| crystal | space group | functional | states at Fermi level with spin-orbit coupling [per eV per atom] | cohesive energy with spin-orbit coupling [eV/atom] |
|---|---|---|---|---|
| Al8TaSc3 | R3m | DFT-r2SCAN | 0.38 | 4.48 |